{"formula": "aqueous [Cu(C5H8NO2)(H2O)]", "case": "distorted T-shaped, singlet, ligand bound by 1 amine N and 1 carboxyl O; ligand, in any protonation state: L-prolinate", "xc": "ωB97M-V/SMD//B3LYP-D4 with no outer waters", "Wiberg bond index between Cu and the amine N of the ligand": 0.23, "WBI of the Cu–O bond to the ligand's carboxyl group": 0.08, "copper–water Wiberg bond order (WBO)": 0.18}